Calculated properties

* Cs$_{2}$PtI$_{4}$ [I4/mmm, no. 139]: r2SCAN+rVV10 mean Bader charge on cesium atoms 0.82 e, mean Bader charge on platinum atoms -0.04 e, mean Bader charge on iodine atoms -0.40 e
* K$_{3}$Sm(PO$_{4}$)$_{2}$ [P2$_{1}$/m, no. 11]: DFT-r2SCAN mean Bader charge on potassium atoms 0.87 e, mean Bader charge on samarium atoms 2.32 e, mean Bader charge on phosphorus atoms 3.85 e, mean Bader charge on oxygen atoms -1.58 e
* Na$_{5}$Cr(PO$_{4}$)$_{2}$F$_{2}$ [P$\bar{3}$, no. 147]: r2SCAN+U mean Bader charge on sodium atoms 0.89 e, mean Bader charge on chromium atoms 1.99 e, mean Bader charge on phosphorus atoms 3.87 e, mean Bader charge on oxygen atoms -1.57 e, mean Bader charge on fluorine atoms -0.80 e
* Cs3RbCd2Sn2 [Pm]: DFT-r2SCAN mean Bader charge on cesium atoms 0.67 e, mean Bader charge on rubidium atoms 0.72 e, mean Bader charge on cadmium atoms -0.30 e, mean Bader charge on tin atoms -1.06 e
* NbRhPd2 [P4/mmm]: DFT-r2SCAN mean Bader charge on niobium atoms 1.49 e, mean Bader charge on rhodium atoms -0.53 e, mean Bader charge on palladium atoms -0.48 e
* NiGe2 [C2/m]: DFT-r2SCAN mean Bader charge on nickel atoms -0.26 e, mean Bader charge on germanium atoms 0.13 e
* YZrNi$_{4}$ [F$\bar{4}$3m, no. 216]: DFT-r2SCAN mean Bader charge on yttrium atoms 1.49 e, mean Bader charge on zirconium atoms 1.39 e, mean Bader charge on nickel atoms -0.72 e
* WCoP [P$\bar{6}$2m, no. 189]: DFT-r2SCAN mean Bader charge on tungsten atoms 0.89 e, mean Bader charge on cobalt atoms -0.03 e, mean Bader charge on phosphorus atoms -0.86 e
* EuIrGe$_{2}$ [Cmcm, no. 63]: DFT-r2SCAN mean Bader charge on europium atoms 1.42 e, mean Bader charge on iridium atoms -1.24 e, mean Bader charge on germanium atoms -0.09 e
* NpCr$_{2}$Si$_{2}$C [P4/mmm, no. 123]: DFT-r2SCAN mean Bader charge on neptunium atoms 1.47 e, mean Bader charge on chromium atoms 0.80 e, mean Bader charge on silicon atoms -0.79 e, mean Bader charge on carbon atoms -1.48 e
* MgTi11O20 [Cm]: r2SCAN+U mean Bader charge on magnesium atoms 1.77 e, mean Bader charge on titanium atoms 2.21 e, mean Bader charge on oxygen atoms -1.30 e
* TaNb$_{2}$ [Cmmm, no. 65]: DFT-r2SCAN mean Bader charge on tantalum atoms -0.12 e, mean Bader charge on niobium atoms 0.06 e
* C8H13NO3S [P21]: r2SCAN+rVV10 mean Bader charge on carbon atoms 0.49 e, mean Bader charge on hydrogen atoms 0.08 e, mean Bader charge on oxygen atoms -1.21 e, mean Bader charge on nitrogen atoms -1.30 e, mean Bader charge on sulfur atoms 0.03 e
* RaPd(IO$_{3}$)$_{4}$ [P1, no. 1]: DFT-r2SCAN mean Bader charge on radium atoms 1.75 e, mean Bader charge on palladium atoms 0.99 e, mean Bader charge on iodine atoms 2.67 e, mean Bader charge on oxygen atoms -1.12 e
* Sc2PtB6 [Pbam]: DFT-r2SCAN mean Bader charge on scandium atoms 1.63 e, mean Bader charge on platinum atoms -0.53 e, mean Bader charge on boron atoms -0.46 e
* Ac4Rh3 [C2/m]: DFT-r2SCAN mean Bader charge on actinium atoms 1.27 e, mean Bader charge on rhodium atoms -1.70 e